Computed values

- Ni2Cu3Pt3Al2 (space group Pm): TM density of states within about 0.2 eV of the Fermi level 0.667 states/eV per atom, spin polarisation near the Fermi level -34.48 %, largest spin moment on one atom 0.618 μB
- orthorhombic Co2FeZr2 (space group Immm, #71): DFT-PBEsol density of states within about 0.2 eV of the Fermi level 1.083 states/eV per atom, spin polarisation near the Fermi level -13.67 %, largest spin moment on one atom 2.060 μB
- rhombohedral In4HgAs4Te (space group R3m, #160): SOGGA volume 29.1 Å³/atom
- hexagonal Rh3CaSi2 (space group P6/mmm, #191): DFT-HSE06 energy of formation -1.09 eV/atom